Calculated properties

Q: What does DFT-LDA give for the point defect Te_Hg in Cu₂HgSiSe₄ (Pmn2₁) (1/4 substitution) (remark: doubtful: the moment doesn't fit the electron count, so bands are partly filled on this k-mesh)?
A: The cell spin magnetic moment is 0.927 μB and the maximum local spin moment is 0.307 μB.